DFT results

Q: What does DFT (PBEsol) give for TaWMo2As4 in Pmm2?
A: The bulk modulus is 201 GPa.

Task: estimate the hybrid DFT (HSE06) result for Ti2SiC in P4/mmm.
Answer: bulk modulus 170 GPa

Q: What does PET-MAD-S 1.6 (machine-learned potential) give for BaCaAg2Te2F2 in P4mm?
A: The bulk modulus is 51 GPa.

Q: What does PET-OMat-S (machine-learned potential) give for PbGe4SSe4 in R3m?
A: The bulk modulus is 34 GPa.

Q: What does DFT (PBEsol) give for LuIrF6 in R-3?
A: The bulk modulus is 10 GPa.

Task: estimate the hybrid DFT (HSE06) result for SrMo2Si2C in P4/mmm.
Answer: bulk modulus 157 GPa

Q: What does DFT (PBEsol) give for V4GePN2 in P-6m2?
A: The bulk modulus is 223 GPa.

Task: estimate the DFT (PBEsol) result for LiCu3TiS4 in P-43m.
Answer: bulk modulus 60 GPa

Task: estimate the PET-OMAD-S (machine-learned potential) result for Pt3Pd3GeSi2 in P-62m.
Answer: bulk modulus 197 GPa

Q: What does SevenNet-0 (machine-learned potential) give for LaTaN2O in Ima2 (remark: doubtful)?
A: The bulk modulus is 194 GPa.

Q: What does DFT (PBEsol) give for In5As3Sb2 in Imm2?
A: The bulk modulus is 50 GPa.

Q: What does hybrid DFT (HSE06) give for CaCdOTe in P63mc?
A: The bulk modulus is 51 GPa.

Q: What does DFT (PBEsol) give for Sr3CaRh4Sn4 in I4mm?
A: The bulk modulus is 53 GPa.

Q: What does DFT (PBEsol) give for TaTi2SiC4 in P3m1?
A: The bulk modulus is 188 GPa.

Q: What does DFT (PBEsol) give for Fe4AlGa3Ge4 in I4mm?
A: The bulk modulus is 144 GPa.

Task: estimate the PET-OMAD-S (machine-learned potential) result for TaV3Nb2Ru2 in Fmmm.
Answer: bulk modulus 207 GPa

Q: What does MACE-MPA-0 (machine-learned potential) give for AgIn3As2S2 in P-4m2?
A: The bulk modulus is 52 GPa.

Task: estimate the Stillinger-Weber (force field) result for ordered ZnSe0.5Te0.5 in P3m1.
Answer: bulk modulus 72 GPa

Task: estimate the PET-OMat-S (machine-learned potential) result for BaCaMo2O8 in I-4.
Answer: bulk modulus 61 GPa

Q: What does MACE-MPA-0 (machine-learned potential) give for MgGa2Zn2 in I4/mmm?
A: The bulk modulus is 50 GPa.

Task: estimate the DFT (PBEsol) result for ScNi2Al in P4/mmm.
Answer: bulk modulus 139 GPa

Task: estimate the DFT (PBEsol) result for AlPS2Se2 in C2.
Answer: bulk modulus 23 GPa

Task: estimate the DFT (PBEsol) result for BaGaAs in P3m1.
Answer: bulk modulus 43 GPa

Task: estimate the MACE-MPA-0 (machine-learned potential) result for ZrCu2Al in P63/mmc.
Answer: bulk modulus 129 GPa